First-principles data

| Crystal | Space group | Functional | Density of states within about 0.2 eV of the Fermi energy [states/eV per atom] | ⟨v_F⟩ [10⁵ m/s] | Spin polarization near E_F [%] | Maximum spin magnetic moment on a single atom [Bohr magnetons] |
|---|---|---|---|---|---|---|
| 1T-VTe2 | P-3m1 | MS0 | 0.542 | 3.255 | 61.08 | 1.576 |